First-principles data

| formula | space group | system | theory | remark | result |
|---|---|---|---|---|---|
| ordered Ba2.5Sr0.5Ti2O7 | Amm2 | - | SevenNet-0 (machine-learned potential) | - | highest zone-centre vibration of the computed cell 706.3 cm⁻¹; energy of mixing from Sr3Ti2O7 and Ba3Ti2O7 in the I4/mmm structure 5.969 meV/atom |
| SnSi5C6 | C222 | nitrogen at the carbon position (next to 4 Si), site fraction 1/12 | MS1 | doubtful: it includes the strain energy of another functional's geometry | substitution energy 0.03 eV |